Relaxed structures from a DFT study of Os on Au's site at the 1/2⟨110⟩ 60° dislocation in Au (Fm-3m)

They can include metastable forms and reference structures, such as a clean host or a free molecule. Learned potentials proposed many of the starting structures, and made any amorphous part.

The defect in the dipole's cell (Au629Os), relaxed in PBEsol with the first 426 atoms held:
630
Lattice="43.9403 0 -0.7218 1.2405 28.2963 0.7132 0 0 8.6613" pbc="T T T"
Au 30.898 0.944 -0.379
Au 25.762 1.048 -0.359
Au 20.598 1.246 -0.286
Au 27.482 3.318 -0.309
Au 32.586 3.256 -0.284
Au 22.343 3.484 -0.265
Au 37.706 3.279 -0.156
Au 29.203 5.614 -0.243
Au 34.266 5.583 -0.192
Au 24.117 5.735 -0.234
Au 30.933 7.942 -0.177
Au 25.957 8.037 -0.189
Au 40.888 8.031 -0.162
Au 39.33 5.637 -0.109
Au 35.922 7.942 -0.146
Au 32.637 10.303 -0.128
Au 27.719 10.375 -0.126
Au 29.42 12.727 -0.066
Au 42.842 3.41 -0.025
Au 24.541 12.894 -0.036
Au 26.217 15.231 0.034
Au 21.354 15.452 0.074
Au 23.052 17.79 0.144
Au 24.841 20.127 0.2
Au 19.93 20.302 0.224
Au 26.924 22.434 0.218
Au 3.418 10.666 0.269
Au 21.758 22.606 0.272
Au 23.527 24.86 0.304
Au 25.272 27.098 0.326
Au 1.867 8.208 0.388
Au 20.11 27.293 0.397
Au 0.494 5.775 0.713
Au 2.457 1.239 0.805
Au 4.097 3.591 0.917
Au 28.332 0.979 1.065
Au 23.183 1.144 1.118
Au 7.662 1.351 1.085
Au 30.035 3.273 1.136
Au 18.012 1.334 1.193
Au 12.848 1.4 1.218
Au 35.143 3.259 1.212
Au 24.919 3.391 1.15
Au 19.751 3.582 1.217
Au 31.735 5.588 1.218
Au 26.666 5.664 1.198
Au 21.545 5.822 1.233
Au 5.761 5.899 1.224
Au 43.357 8.107 1.224
Au 9.334 3.659 1.262
Au 14.542 3.7 1.284
Au 36.798 5.597 1.295
Au 16.305 5.97 1.303
Au 33.429 7.931 1.283
Au 28.44 7.978 1.257
Au 38.409 7.977 1.301
Au 23.492 8.119 1.263
Au 18.646 8.322 1.307
Au 30.175 10.324 1.317
Au 25.274 10.454 1.323
Au 40.27 3.332 1.357
Au 41.872 5.698 1.374
Au 11.007 5.981 1.366
Au 9.122 8.33 1.445
Au 13.89 8.419 1.369
Au 20.42 10.669 1.357
Au 15.572 10.831 1.417
Au 26.977 12.796 1.392
Au 22.11 13.006 1.426
Au 10.721 10.801 1.496
Au 12.356 13.234 1.533
Au 17.24 13.196 1.471
Au 28.654 15.142 1.455
Au 23.786 15.341 1.499
Au 18.917 15.545 1.533
Au 5.866 10.718 1.619
Au 7.485 13.149 1.627
Au 9.132 15.587 1.625
Au 14.023 15.634 1.564
Au 25.477 17.678 1.568
Au 20.619 17.889 1.6
Au 10.79 18.008 1.618
Au 15.715 18.008 1.606
Au 27.253 20.022 1.619
Au 7.477 20.34 1.625
Au 12.456 20.394 1.639
Au 9.081 22.722 1.625
Au 7.237 27.334 1.633
Au 4.296 8.295 1.67
Au 22.399 20.224 1.661
Au 17.445 20.357 1.665
Au 24.326 22.521 1.693
Au 14.144 22.739 1.703
Au 19.211 22.674 1.725
Au 26.117 24.762 1.71
Au 10.732 25.063 1.705
Au 27.858 27.006 1.732
Au 20.953 24.951 1.775
Au 15.841 25.058 1.786
Au 22.688 27.201 1.808
Au 12.407 27.382 1.825
Au 17.54 27.356 1.858
Au 1.488 3.501 2.22
Au 3.093 5.848 2.314
Au 5.052 1.319 2.366
Au 30.898 0.944 2.508
Au 25.762 1.048 2.528
Au 20.598 1.246 2.601
Au 10.262 1.38 2.627
Au 27.482 3.318 2.578
Au 32.586 3.256 2.603
Au 22.343 3.484 2.622
Au 6.723 3.623 2.591
Au 29.203 5.614 2.644
Au 15.429 1.388 2.66
Au 37.706 3.279 2.731
Au 11.938 3.695 2.737
Au 17.148 3.66 2.698
Au 34.266 5.583 2.695
Au 24.117 5.735 2.653
Au 18.942 5.908 2.709
Au 30.933 7.942 2.711
Au 35.922 7.942 2.741
Au 25.957 8.037 2.698
Au 40.888 8.031 2.725
Au 21.054 8.219 2.725
Au 39.33 5.637 2.779
Au 8.383 5.939 2.796
Au 13.651 5.997 2.784
Au 11.514 8.386 2.846
Au 16.263 8.397 2.781
Au 32.637 10.303 2.759
Au 27.719 10.375 2.761
Au 22.843 10.556 2.78
Au 17.998 10.77 2.828
Au 29.42 12.727 2.821
Au 42.842 3.41 2.863
Au 13.146 10.839 2.897
Au 24.541 12.894 2.851
Au 19.678 13.114 2.891
Au 14.798 13.238 2.943
Au 26.217 15.231 2.922
Au 6.713 8.3 2.967
Au 8.297 10.752 2.992
Au 9.92 13.196 3.019
Au 21.354 15.452 2.961
Au 11.576 15.624 3.033
Au 16.472 15.608 2.99
Au 23.052 17.79 3.031
Au 18.173 17.963 3.049
Au 6.548 22.679 3.028
Au 4.653 27.264 2.984
Au 5.044 13.1 3.134
Au 6.69 15.538 3.118
Au 8.333 17.971 3.086
Au 13.252 18.023 3.052
Au 24.841 20.127 3.087
Au 19.93 20.302 3.111
Au 9.963 20.378 3.069
Au 14.952 20.387 3.098
Au 26.924 22.434 3.105
Au 11.613 22.74 3.112
Au 8.168 25.039 3.072
Au 3.418 10.666 3.156
Au 21.758 22.606 3.159
Au 16.676 22.719 3.165
Au 23.527 24.86 3.191
Au 18.393 25.019 3.232
Au 13.289 25.069 3.204
Au 25.272 27.098 3.213
Au 9.827 27.364 3.191
Au 1.867 8.208 3.275
Au 20.11 27.293 3.284
Au 14.975 27.384 3.3
Au 0.494 5.775 3.6
Au 2.457 1.239 3.692
Au 4.097 3.591 3.804
Au 28.332 0.979 3.952
Au 23.183 1.144 4.005
Au 7.662 1.351 3.972
Au 30.035 3.273 4.023
Au 24.919 3.391 4.037
Au 18.012 1.334 4.08
Au 12.848 1.4 4.105
Au 35.143 3.259 4.099
Au 19.751 3.582 4.104
Au 9.334 3.659 4.149
Au 31.735 5.588 4.105
Au 26.666 5.664 4.085
Au 21.545 5.822 4.12
Au 5.761 5.899 4.111
Au 28.44 7.978 4.144
Au 43.357 8.107 4.111
Au 40.27 3.332 4.244
Au 14.542 3.7 4.171
Au 36.798 5.597 4.182
Au 16.305 5.97 4.191
Au 33.429 7.931 4.17
Au 38.409 7.977 4.188
Au 23.492 8.119 4.15
Au 18.646 8.322 4.194
Au 30.175 10.324 4.204
Au 25.274 10.454 4.21
Au 20.42 10.669 4.245
Au 41.872 5.698 4.261
Au 11.007 5.981 4.253
Au 9.122 8.33 4.332
Au 13.89 8.419 4.257
Au 15.572 10.831 4.304
Au 26.977 12.796 4.279
Au 22.11 13.006 4.313
Au 28.654 15.142 4.342
Au 10.721 10.801 4.383
Au 12.356 13.234 4.42
Au 17.24 13.196 4.358
Au 23.786 15.341 4.386
Au 18.917 15.545 4.42
Au 5.866 10.718 4.506
Au 7.485 13.149 4.514
Au 9.132 15.587 4.512
Au 14.023 15.634 4.451
Au 25.477 17.678 4.455
Au 20.619 17.889 4.487
Au 10.79 18.008 4.505
Au 15.715 18.008 4.493
Au 27.253 20.022 4.506
Au 22.399 20.224 4.548
Au 7.477 20.34 4.512
Au 12.456 20.394 4.526
Au 9.081 22.722 4.512
Au 7.237 27.334 4.52
Au 4.296 8.295 4.557
Au 17.445 20.357 4.552
Au 24.326 22.521 4.58
Au 14.144 22.739 4.59
Au 19.211 22.674 4.612
Au 26.117 24.762 4.597
Au 10.732 25.063 4.592
Au 27.858 27.006 4.62
Au 20.953 24.951 4.662
Au 15.841 25.058 4.673
Au 22.688 27.201 4.695
Au 12.407 27.382 4.712
Au 17.54 27.356 4.746
Au 1.488 3.501 5.107
Au 3.093 5.848 5.201
Au 5.052 1.319 5.253
Au 30.898 0.944 5.395
Au 25.762 1.048 5.415
Au 20.598 1.246 5.488
Au 10.262 1.38 5.514
Au 15.429 1.388 5.547
Au 27.482 3.318 5.465
Au 32.586 3.256 5.49
Au 22.343 3.484 5.51
Au 6.723 3.623 5.478
Au 29.203 5.614 5.531
Au 24.117 5.735 5.54
Au 37.706 3.279 5.618
Au 11.938 3.695 5.624
Au 17.148 3.66 5.586
Au 34.266 5.583 5.582
Au 18.942 5.908 5.596
Au 30.933 7.942 5.598
Au 35.922 7.942 5.628
Au 25.957 8.037 5.586
Au 40.888 8.031 5.612
Au 21.054 8.219 5.612
Au 32.637 10.303 5.647
Au 27.719 10.375 5.648
Au 39.33 5.637 5.666
Au 8.383 5.94 5.683
Au 13.651 5.997 5.671
Au 11.514 8.386 5.733
Au 16.263 8.397 5.668
Au 22.843 10.556 5.667
Au 17.998 10.77 5.715
Au 29.42 12.727 5.709
Au 24.541 12.894 5.738
Au 42.842 3.41 5.75
Au 13.145 10.839 5.784
Au 19.678 13.114 5.778
Au 14.798 13.238 5.83
Au 26.217 15.231 5.809
Au 21.354 15.452 5.848
Au 6.713 8.3 5.855
Au 8.297 10.752 5.879
Au 9.92 13.196 5.906
Au 11.576 15.624 5.92
Au 16.472 15.608 5.877
Au 23.052 17.79 5.918
Au 13.252 18.023 5.939
Au 18.173 17.963 5.936
Au 6.548 22.679 5.916
Au 4.653 27.264 5.871
Au 3.418 10.666 6.043
Au 5.044 13.1 6.021
Au 6.69 15.538 6.005
Au 8.333 17.971 5.973
Au 24.841 20.127 5.974
Au 19.93 20.302 5.998
Au 9.963 20.378 5.956
Au 14.952 20.387 5.985
Au 26.924 22.434 5.992
Au 21.758 22.606 6.046
Au 11.613 22.74 5.999
Au 8.168 25.039 5.959
Au 16.676 22.719 6.052
Au 23.527 24.86 6.078
Au 18.393 25.019 6.119
Au 13.289 25.069 6.091
Au 25.272 27.098 6.1
Au 9.827 27.364 6.078
Au 1.867 8.208 6.162
Au 20.11 27.293 6.171
Au 14.975 27.384 6.187
Au 0.494 5.775 6.487
Au 2.457 1.239 6.579
Au 4.097 3.591 6.692
Au 28.332 0.979 6.839
Au 23.183 1.144 6.893
Au 7.662 1.351 6.859
Au 30.035 3.273 6.91
Au 24.919 3.391 6.925
Au 18.012 1.334 6.968
Au 12.848 1.4 6.992
Au 35.143 3.259 6.987
Au 19.751 3.582 6.991
Au 9.334 3.659 7.037
Au 31.735 5.588 6.992
Au 26.666 5.664 6.973
Au 21.545 5.822 7.007
Au 5.761 5.899 6.998
Au 28.44 7.978 7.031
Au 23.492 8.119 7.038
Au 43.357 8.107 6.999
Au 40.27 3.332 7.131
Au 14.542 3.7 7.058
Au 36.798 5.597 7.069
Au 41.872 5.698 7.149
Au 11.007 5.981 7.14
Au 16.305 5.97 7.078
Au 33.429 7.931 7.057
Au 38.409 7.977 7.075
Au 18.646 8.322 7.081
Au 13.89 8.419 7.144
Au 30.175 10.324 7.091
Au 25.274 10.454 7.098
Au 20.42 10.669 7.131
Au 9.122 8.33 7.219
Au 15.572 10.831 7.191
Au 26.977 12.796 7.167
Au 22.11 13.006 7.2
Au 17.24 13.196 7.245
Au 28.654 15.142 7.23
Au 10.721 10.801 7.27
Au 12.356 13.234 7.307
Au 23.786 15.341 7.274
Au 18.917 15.545 7.307
Au 14.023 15.634 7.338
Au 25.477 17.678 7.343
Au 4.296 8.295 7.444
Au 5.866 10.718 7.393
Au 7.485 13.149 7.402
Au 9.132 15.587 7.399
Au 20.619 17.889 7.374
Au 10.79 18.008 7.392
Au 15.715 18.008 7.38
Au 27.253 20.022 7.394
Au 22.399 20.224 7.435
Au 7.477 20.34 7.399
Au 12.456 20.394 7.413
Au 17.445 20.357 7.439
Au 9.081 22.722 7.399
Au 7.237 27.334 7.407
Au 24.326 22.521 7.468
Au 14.144 22.739 7.477
Au 19.211 22.674 7.499
Au 26.117 24.762 7.485
Au 20.953 24.951 7.549
Au 10.732 25.063 7.479
Au 27.858 27.006 7.507
Au 15.841 25.058 7.56
Au 22.688 27.201 7.582
Au 12.407 27.382 7.599
Au 17.54 27.356 7.633
Au 1.488 3.502 7.994
Au 5.052 1.319 8.14
Au 3.093 5.848 8.088
Au 10.262 1.38 8.401
Au 15.429 1.388 8.434
Au 6.723 3.623 8.365
Au 11.938 3.695 8.511
Au 17.148 3.66 8.472
Au 18.942 5.908 8.483
Au 21.054 8.219 8.499
Au 8.383 5.939 8.569
Au 13.651 5.997 8.558
Au 11.514 8.386 8.62
Au 16.263 8.397 8.555
Au 22.843 10.556 8.554
Au 17.998 10.77 8.602
Au 6.713 8.3 8.741
Au 13.146 10.839 8.671
Au 19.678 13.114 8.665
Au 14.798 13.238 8.717
Au 8.297 10.752 8.766
Au 9.92 13.196 8.793
Au 11.576 15.624 8.807
Au 16.472 15.608 8.764
Au 13.252 18.023 8.826
Au 18.173 17.963 8.823
Au 9.963 20.378 8.843
Au 6.548 22.679 8.802
Au 8.168 25.039 8.846
Au 4.653 27.264 8.757
Au 5.044 13.1 8.908
Au 6.69 15.538 8.892
Au 8.333 17.971 8.86
Au 14.952 20.387 8.872
Au 11.613 22.74 8.886
Au 16.676 22.719 8.939
Au 18.393 25.019 9.006
Au 13.289 25.069 8.977
Au 9.827 27.364 8.965
Au 14.975 27.384 9.074
Au 36.047 0.955 -0.284
Au 42.461 10.471 -0.263
Au 44.09 12.923 -0.318
Au 37.559 10.348 -0.157
Au 39.204 12.787 -0.183
Au 40.845 15.233 -0.192
Au 42.491 17.635 -0.212
Au 41.216 1.044 -0.065
Au 34.32 12.702 -0.105
Au 35.985 15.14 -0.088
Au 37.61 17.606 -0.059
Au 31.096 15.093 -0.015
Au 32.75 17.485 0.03
Os 39.197 19.996 -0.032
Au 27.899 17.574 0.099
Au 29.65 19.94 0.143
Au 34.407 19.928 0.069
Au 32.204 22.329 0.138
Au 37.533 22.338 0.095
Au 33.929 24.625 0.175
Au 28.718 24.679 0.227
Au 39.137 24.695 0.284
Au 30.442 26.946 0.261
Au 35.609 26.94 0.276
Au 1.798 15.387 0.373
Au 40.819 26.984 0.549
Au 42.807 22.466 0.625
Au 44.376 24.813 0.705
Au 33.467 0.942 1.088
Au 40.011 10.403 1.246
Au 41.644 12.847 1.201
Au 43.293 15.285 1.179
Au 38.636 0.978 1.281
Au 35.1 10.313 1.307
Au 36.763 12.734 1.303
Au 38.41 15.185 1.307
Au 40.018 17.645 1.313
Au 41.581 20.029 1.269
Au 31.87 12.694 1.361
Au 33.539 15.089 1.394
Au 35.177 17.515 1.431
Au 36.822 19.975 1.445
Au 43.801 1.137 1.451
Au 30.323 17.504 1.51
Au 34.854 22.335 1.541
Au 2.061 27.17 1.471
Au 32.032 19.905 1.553
Au 29.551 22.364 1.621
Au 40.058 22.38 1.574
Au 4.005 22.617 1.552
Au 31.323 24.631 1.636
Au 36.53 24.649 1.624
Au 5.603 24.983 1.561
Au 4.244 15.477 1.74
Au 5.879 17.919 1.688
Au 2.527 20.205 1.719
Au 33.024 26.925 1.696
Au 0.969 10.564 1.814
Au 2.596 13.026 1.767
Au 38.203 26.963 1.811
Au 0.985 17.746 1.858
Au 41.745 24.692 1.999
Au 43.401 27.063 2.116
Au 36.046 0.955 2.602
Au 42.46 10.473 2.625
Au 44.09 12.925 2.57
Au 44.011 20.103 2.563
Au 37.559 10.348 2.73
Au 39.204 12.788 2.702
Au 40.842 15.247 2.688
Au 42.466 17.659 2.675
Au 41.217 1.045 2.821
Au 34.318 12.697 2.781
Au 35.975 15.117 2.798
Au 37.589 17.553 2.84
Au 39.192 20.022 2.826
Au 31.095 15.092 2.872
Au 32.749 17.483 2.916
Au 34.423 19.925 2.949
Au 1.444 22.536 2.942
Au 3.029 24.903 2.947
Au 27.9 17.574 2.987
Au 29.647 19.94 3.029
Au 32.192 22.33 3.025
Au 37.443 22.376 2.997
Au 4.996 20.284 3.095
Au 33.925 24.626 3.059
Au 28.719 24.68 3.114
Au 30.442 26.946 3.149
Au 3.43 17.846 3.205
Au 39.129 24.684 3.169
Au 35.606 26.94 3.162
Au 1.798 15.387 3.262
Au 40.814 26.985 3.434
Au 42.784 22.462 3.504
Au 44.379 24.809 3.591
Au 33.467 0.941 3.975
Au 40.012 10.402 4.132
Au 41.642 12.856 4.088
Au 43.286 15.294 4.063
Au 38.636 0.978 4.169
Au 35.101 10.312 4.195
Au 31.869 12.693 4.249
Au 36.763 12.73 4.192
Au 38.412 15.166 4.196
Au 40.017 17.62 4.217
Au 41.58 20.027 4.181
Au 43.801 1.137 4.337
Au 33.536 15.085 4.283
Au 35.166 17.511 4.32
Au 30.325 17.505 4.398
Au 32.032 19.904 4.435
Au 36.805 19.971 4.356
Au 34.822 22.334 4.431
Au 4.002 22.616 4.44
Au 5.602 24.982 4.448
Au 2.062 27.171 4.359
Au 29.544 22.364 4.509
Au 40.078 22.415 4.495
Au 31.322 24.631 4.524
Au 36.523 24.665 4.518
Au 4.245 15.476 4.627
Au 5.88 17.918 4.576
Au 2.527 20.205 4.608
Au 33.025 26.925 4.585
Au 0.968 10.566 4.701
Au 2.597 13.025 4.654
Au 0.973 17.75 4.74
Au 38.207 26.965 4.697
Au 41.762 24.708 4.885
Au 43.405 27.065 5.002
Au 36.046 0.955 5.491
Au 42.46 10.472 5.511
Au 44.089 12.928 5.455
Au 44.004 20.102 5.457
Au 37.558 10.348 5.617
Au 39.204 12.784 5.591
Au 40.839 15.247 5.592
Au 42.463 17.656 5.57
Au 41.217 1.044 5.709
Au 34.318 12.696 5.67
Au 35.974 15.118 5.687
Au 37.591 17.554 5.706
Au 31.096 15.093 5.759
Au 32.751 17.485 5.806
Au 34.416 19.927 5.845
Au 39.181 20.042 5.774
Au 37.434 22.385 5.847
Au 1.437 22.535 5.83
Au 3.026 24.902 5.835
Au 27.9 17.574 5.873
Au 29.648 19.94 5.917
Au 32.196 22.329 5.91
Au 33.928 24.625 5.949
Au 4.998 20.284 5.984
Au 28.718 24.679 6.002
Au 30.442 26.946 6.036
Au 1.797 15.388 6.145
Au 3.425 17.847 6.089
Au 39.142 24.681 6.062
Au 35.61 26.935 6.053
Au 40.814 26.985 6.323
Au 42.763 22.459 6.389
Au 44.373 24.804 6.48
Au 33.467 0.94 6.86
Au 43.293 15.287 6.949
Au 40.011 10.402 7.019
Au 41.644 12.848 6.973
Au 38.636 0.977 7.055
Au 35.101 10.312 7.082
Au 31.87 12.694 7.136
Au 36.762 12.733 7.081
Au 38.409 15.179 7.085
Au 40.01 17.645 7.122
Au 41.573 20.022 7.094
Au 43.804 1.139 7.225
Au 33.54 15.089 7.171
Au 35.18 17.519 7.207
Au 2.06 27.169 7.245
Au 30.323 17.504 7.285
Au 32.031 19.906 7.322
Au 36.812 19.994 7.261
Au 34.849 22.337 7.325
Au 4.006 22.616 7.326
Au 5.603 24.983 7.335
Au 29.555 22.364 7.396
Au 40.056 22.37 7.404
Au 31.325 24.63 7.411
Au 36.534 24.642 7.419
Au 2.596 13.026 7.54
Au 4.243 15.477 7.513
Au 5.877 17.918 7.462
Au 2.523 20.206 7.49
Au 33.025 26.924 7.471
Au 0.969 10.566 7.587
Au 0.982 17.745 7.623
Au 38.201 26.963 7.581
Au 41.754 24.698 7.769
Au 43.407 27.068 7.889
Au 44.02 20.099 8.339
Au 1.445 22.539 8.711
Au 3.029 24.904 8.72
Au 4.994 20.284 8.868
Au 3.427 17.846 8.978
